At the r2SCAN+rVV10 level, orthorhombic Ba$_{4}$P$_{3}$ (#55) shows a magnetic moment of 0.0 μ_B/atom. At the DFT-HSE06 level, rhombohedral Co$_{10}$Ge$_{3}$O$_{16}$ (#166) shows a maximum local magnetic moment of 2.64 Bohr magnetons, a magnetisation μ$_{0M}$ of 0.00 T and a magnetic energy difference ΔE = E$_{other}$ − E$_{FM}$ (lowest-energy other order) of -29 meV per magnetic atom. According to DFT-r2SCAN, half-Heusler CuMgSb has a lowest E$_{f}$ (antisite pair) of 2.29 eV. According to r2SCAN+rVV10, orthorhombic C$_{2}$FNOS (#29) has a magnetic moment of 0.0 μ_B/atom. According to DFT-r2SCAN, a single nickel impurity atom in trigonal C$_{3}$Hf$_{2}$Mo (#164) has a nickel heat of solution of 1.38 eV, a dissolution energy of nickel at saturation of 1.44 eV and a Ni solute misfit volume ΔV of 7.3 Å3. According to r2SCAN+rVV10, RbBiSe2 (R-3m) has a K$_{0}$ of 38 GPa. According to r2SCAN+rVV10, monoclinic CsI$_{4}$Y (#15) has a heat of formation of -1.6 eV per atom. At the DFT-r2SCAN level, the tetragonal AsPt$_{4}$Si$_{2}$Sr$_{2}$(114) surface (#119) shows a surface energy σ of 0.8 J m-2. At the r2SCANh level, tetragonal BCuS$_{2}$ (#122) shows a magnetic moment of 0.0 μ_B/atom. At the DFT-r2SCAN level, the cubic CdEu$_{3}$O(100) surface (#221) shows a r2SCAN E$_{ads}$(NH$_{3}$, molecular) of -0.56 eV. According to r2SCAN+D4, monoclinic C$_{2}$NY$_{6}$ (#12) has a mass per unit volume of 4.75 g/cm^3, an energy above the convex hull of competing phases of 24 meV atom⁻¹ and a total density of states (TDOS) at E$_{F}$ of 0.54 per eV per atom. At the DFT-r2SCAN level, a neutral O vacancy in tetragonal Nb$_{2}$O$_{7}$Sr$_{3}$ (#139) shows a M$_{tot}$(with vacancy) − M$_{tot}$(pristine) of 0.16 Bohr magnetons.